As measured, CdO (Fm-3m) has a smallest direct gap of 2.2 eV. As measured, CdO (rocksalt, Fm-3m) has a band gap of 0.84 eV (300 K, indirect).
Task: estimate the HSE06 hybrid DFT result for CdO (cadmium monoxide) [No. 176].
Answer: calculated minimum vertical gap between the valence and conduction bands 1.48 eV and bandgap calculated with spin–orbit coupling (SOC) 1.48 eV